Calculated properties

CHNH adsorbed on W(110) | optB88-vdW//rev-vdW-DF2 (remark: the same calculation in rev-vdW-DF2 missed its lab check) | reaction energy to form it from the gases CH4, NH3 and H2 -0.26 eV
transition state of the gas-phase reaction Mo(MeCp)(CO)2(NO) + Si(OH)(NH2)3 → Mo(OSi(NH2)3)(CO)2(NO) + MeCpH, singlet path; second reactant: a molecular model of a silanol on nitride; surface modeled: silicon nitride; MeCpH: 1-methylcyclopentadiene | ωB97X-D3(BJ) (remark: another of the model's groups binds in the highest saddle, which may lie too low) | imag. freq. (abs. value) 1414 cm^-1 | r_Mo–N (extra reactant–reactant bond) 2.29 angstrom | Mo–N Mayer BO (additional inter-reactant bond) 0.40 | Hirshfeld charge of the first reactant fragment -0.08 e
tBuCOOH adsorbed on α-cristobalite SiO2(101) with 4.9 single silanols per nm², molecular adsorption, coverage 0.61 nm⁻² | rev-vdW-DF2//r²SCAN+rVV10 (remark: the same calculation in r2SCAN+rVV10 missed its lab check) | E_ads (negative for stable adsorption) -0.98 eV
MFM capacitor at V = 0 (film: Pca21 Hf0.5Zr0.5O2 (001), both electrodes: W (110)), bcc W strained to fit an ordered-alloy film of 8 cation layers, sharp interfaces, single domain, P defined relative to cubic fluorite, top-electrode interface with 100% Al substitution in the outermost cation layer and 1/2 O removed per substituent, poled away from the top electrode | TASK on r²SCAN+rVV10 geometries (remark: the same calculation in HSE06 missed its lab check) | electron Schottky barrier height with polarization pointing away from the interface 2.83 eV | electron Schottky barrier height with polarization pointing toward the interface 2.36 eV | p-type Schottky barrier with polarisation pointing away from the interface 2.54 eV | Schottky barrier for holes ΦBp (P toward the contact) 3.01 eV